{"formula": "AlZnLa", "sg": "Pnma, No. 62", "case": "(010)-oriented surface, 9.3 Å thick film", "xc": "HSE", "vacuum work function [eV]": 3.37}
{"formula": "In2Ca5", "sg": "C2/c, No. 15", "case": "substitutional Hg on the In site, 1 out of 8", "xc": "GGA-PBEsol", "density of states N(E) averaged over approximately EF ± 0.4 eV [states/eV per atom]": 0.715}